DFT results

r2SCAN predicts that a Ga atom (bonded to 4 O; 3.20 Å from the defect) at interstitial H (charge -1; as a hydroxyl; nearest metals Ga at 2.6 Å, In at 2.7 Å, In at 2.7 Å, In at 2.9 Å and Zn at 3.0 Å) in low-density amorphous InGaZnO4 (5.24 g/cm³) (remark: not checked against measurements; a learned potential made the glass; metals trap two of the electrons, and in HSE06 such forms are almost never as stable as charge +1; includes a lasting rearrangement of the glass; without the cell's charged background, about 0.2 eV higher per unit of positive charge; with the core hole its sign may differ) has a Ga 1s BE shift (initial state only) vs. mean Ga BE of the defect-free film of 0.19 eV and a Ga 1s binding energy shift in the initial-state approximation, relative to the same atom without the defect of 0.06 eV.